DFT results

Ta2Co intermetallic [I4/mcm, no. 140] by PBEsol -> E_f -0.3 eV atom⁻¹
PdAu4Sn intermetallic [C2/m, no. 12] by r2SCAN+SOC -> E_f -0.1 eV atom⁻¹
Lu4Au3Li intermetallic [P4/mmm, no. 123] by LDA+SOC (remark: doubtful: it includes the strain energy of another functional's geometry) -> E_f -0.6 eV atom⁻¹
HfTiZr2S2Se6 [P1, no. 1] by rVV10 -> E_f -1.3 eV atom⁻¹